{"formula": "Ti₂Ir₃Ga₂", "sg": "R3̄m", "xc": "DFT (r2SCAN)", "states at Fermi level with spin-orbit coupling [per eV per atom]": 0.27}